DFT results

1. unsupported (011) nanosheet comprising 8 cationic layers of orthorhombic Pca21-HfO2, polar axis c, with 3 × (O added as a peroxide) on each face per 37 Å² cell: r²SCAN+rVV10 (remark: not checked against measurements) percentage change from bulk in the separation of cation layers 7 and 8 (labelled from the positively polarised face) -8.1 %
2. freestanding (101)-oriented tetragonal Hf0.5Zr0.5O2 (P42/nmc) thin film with a thickness of 8 cation layers, indexed on a 3.6 × 3.6 × 5.2 Å cell, Hf and Zr in alternate planes, in-plane lattice relaxed, with areas as cut, bare: r²SCAN+rVV10 (remark: this method missed its lab check) bulk-referenced out-of-plane strain between cation planes 7 and 8 (labeled from the higher-vacuum-level side) 0.7 %